crystal & space group & system & functional & calculated bandgap [eV] & experiment \\
\hline
SrSc$_{2}$HfO$_{6}$ & P$\bar{6}$m2, #187 & - & r²SCAN & 0.00 & - \\
cubic BaTiO3 & Pm-3m & - & DD-RSH-CAM & 4.14 & band gap 3.41 eV (thermal gap from high-temperature equilibrium conductivity (above 600 C), conductivity minimum vs PO2) \\
C2H8N4O3 & P21/c & at 2 GPa & DSH & 9.27 & - \\
GaAlAs2 & Pmc21 & - & HSE06 & 1.78 & - \\
Ba2PbTe3 & P-3m1 & - & HSE06 & 2.30 & - \\
yttrium arsenate & P2$_{1}$/c, #14 & - & HSE06 & 3.96 & - \\
BaIrRhO$_{6}$ & P312, #149 & - & PBEsol & 0.00 & - \\
Ga$_{2}$AlNAs$_{2}$ & P$\bar{3}$m1, #164 & using the In$_{2}$AlNAs$_{2}$ cell parameters & HSE06 & 0.00 & - \\
Y$_{2}$Pd$_{5}$PtSi & Cm, #8 & - & vdW-DF-cx & 0.00 & - \\
C$_{8}$H$_{10}$N$_{2}$O$_{6}$ & P1, #1 & - & HSE06+D3 & 4.42 & - \\
Hf2TiSiO8 & P2/m & at 9 GPa & HSE06 & 3.85 & - \\
NaMnSi$_{2}$O$_{6}$ & C2/c, #15 & ferromagnetic & PBEsol & 0.46 & - \\
SrHgAs & P$\bar{6}$m2, #187 & - & HSE06 & 0.00 & - \\
SnC$_{6}$Si & Amm2, #38 & uniaxial [010] strain of -2% & HSE06 & 0.00 & - \\
Ta$_{5}$CoRu$_{5}$Pt & Imm2, #44 & +6.75% shear deformation between [010] and [001] & HSE06 & 0.00 & - \\
AgLi$_{8}$ & I4/mmm, #139 & - & r²SCAN & 0.00 & - \\